DFT results

| compound | functional | remark | defect segregation energy, E_seg, from the TaN bulk to the boundary (negative for attraction) [eV] |
|---|---|---|---|
| diffusion of the O interstitial or interstitialcy along the (10-11) twin boundary in WC-type TaN | r2SCAN | not checked against measurements | -3.23 |